First-principles data

We ran HSE06 on a sheet of NiC4N2H8O4 [C2/m, No. 12] (1 layer) and found that its electron affinity χ is 2.34 eV.

When the (010) surface of SrCF [C2/m] (4.1 Å film) is calculated with HSEsol, the electron affinity χ is 1.14 eV.

We ran rev-vdW-DF2 on a sheet of WMoS2Se2 [C2/m] (1 layer) (remark: doubtful) and found that its electron affinity χ is 3.60 eV.

When a sheet of CuAlTe2 [Pm] (1 layer) is calculated with HISS, the electron affinity χ is 2.98 eV.